Computed values

[r2SCAN] Zr19N20 (No. 87): formation energy = -1.9 eV/atom
[r2SCAN+rVV10] Hg2Be2AuAlTe6 (No. 5): formation energy = -0.3 eV/atom
[r2SCAN] CoCu10Si (No. 139): formation energy = 0.0 eV/atom
[r2SCAN] CoAl32N31 (No. 215): formation energy = -1.5 eV/atom
[PBEsol] Sc2ZrTi2N5 (No. 166): formation energy = -2.0 eV/atom
[r2SCAN] 2H Cu3Al martensite: formation energy = -0.2 eV/atom [experiment: Cu3Al (phase not stated): formation enthalpy = -16.8 kcal/mol, or -0.182 eV/atom (298 K)]
[r2SCAN+rVV10] Rb3Ga5As14 (P23): formation energy = -0.2 eV/atom
[r2SCAN+rVV10] Ba9Sb2Te6 (No. 148): formation energy = -1.8 eV/atom
[r2SCAN] OsSeS (P213): formation energy = -0.4 eV/atom
[r2SCAN] Hf9Al4C6 (No. 12): formation energy = -0.9 eV/atom
[r2SCAN] KBa2Pt8 (No. 156): formation energy = -0.5 eV/atom
[r2SCAN] K2Nb3O6 (No. 193): formation energy = -2.5 eV/atom